SCAN run on WTe2, 2D form, +3% biaxial strain in its plane finished: electron affinity (EA) = 4.04 eV
LDA run on Sc2Se2Te, 2D form, on the lattice of Ga2Se2Te finished: electron affinity (EA) = 4.98 eV
LDA run on BaSb2Te4, 2D form finished: electron affinity (EA) = 4.63 eV
RPBE run on HfS2, 2D form finished: electron affinity (EA) = 4.98 eV
r²SCAN run on Hg2WO4, 2D form finished: electron affinity (EA) = 3.66 eV
GGA-PBEsol run on BiVBr6, 2D form, +3% uniaxial strain along a shortest lattice vector finished: electron affinity (EA) = 5.44 eV
WC run on WMo3SSe7, 2D form, +1% biaxial strain in its plane (remark: doubtful) finished: electron affinity (EA) = 4.15 eV
optB86b-vdW run on HfZrS2Se2, sheet finished: electron affinity (EA) = 5.30 eV
HSE06@PBE run on AlCl3, sheet, +3% biaxial strain in its plane finished: electron affinity (EA) = 2.44 eV
revPBE run on Bi2InSb3Te9, 2D form (remark: doubtful) finished: electron affinity (EA) = 4.34 eV
GGA-PBE run on ScGe2SbS5, 2D form, +1.5% biaxial strain in its plane (remark: doubtful) finished: electron affinity (EA) = 5.65 eV
GGA-PBEsol run on Bi2Sc2SeS3Te2, 2D form (remark: doubtful) finished: electron affinity (EA) = 5.28 eV
HSE06@PBE run on WAsBr, 2D form (remark: doubtful) finished: electron affinity (EA) = 4.69 eV
GGA-PBE run on PbTiBr6, sheet finished: electron affinity (EA) = 5.08 eV
r²SCAN run on ordered Cd0.5Zn0.5Cl2, 2D form finished: electron affinity (EA) = 3.55 eV
r2SCAN+D3(BJ) run on BiSbSeTe2, 2D form, +1.5% biaxial strain in its plane (remark: doubtful) finished: electron affinity (EA) = 4.69 eV